First-principles data

r2SCAN+rVV10 gives the reaction O-H* + MoCp2H2 → O-MoH(C5H5)2* + H2 (MoCp2H2 = bis(cyclopentadienyl)dihydridomolybdenum) at a full inhibitor layer of bis(dimethylamino)dimethylsilane (bound by SiMe2(NMe2)2 + H* → SiC4H12N* + C2H7N; 2.1 per nm²), less one molecule per cell, on amorphous SiO2 with 4.1 OH per nm² (1.45 nm² cell) (remark: a spectator ligand has slipped on or left its metal; includes a rearrangement of the surface; one patch of a glass that a learned potential made; the reference layer relaxed to a lower form; the slab has a lower form) a H–H distance at the reaction center in the transition-state structure of 1.68 Å, a length of the reacting Mo–O bond in the transition-state structure of 2.30 Å, a length of the reacting O–H bond in the transition-state structure of 0.98 Å and a length of the reacting Mo–H bond in the transition-state structure of 1.72 Å.